Computed values

the reaction Al(CH3CH(CH2)CH3)2(Me-amd)* → Al(CH3CH(CH2)CH3)2* + Me-amd* on Al/Cu-terminated θ-CuAl2(101), Me-amd: N,N'-dimethylacetamidinate by rev-vdW-DF2 => Al-N separation at the saddle point for the dissociating bond 2.77 Å, absolute value of the transition-state imaginary frequency, frozen slab 91 cm^-1, net Bader charge on the adsorbate in the activated complex -0.46 e, ZPE correction to Ea,fwd -0.04 eV